We ran TASK on Ga interstitial near the interface of noncrystalline SiO2 on noncrystalline InGaZnO4 (model 2) (2.3 Å into the amorphous SiO2 from interface 2, bonded to 4 O at charge +3, bonded to 1 O at charge +1) (remark: one site in one model; a metastable level in HSE06; not converged with the cell's size; its depth differs with its charge; the same calculation in HSE06 missed its lab check) and found that its thermodynamic transition level ε(+3/+2) relative to the valence band maximum of amorphous InGaZnO4 is 1.77 eV.